DFT results

formula	space group	case	theory	density of states within about 0.2 eV of the Fermi level [states/eV per atom]
Zr2Ni2GeSb(110) surface	#122	6.3 Å slab	DFT-HSE06	0.218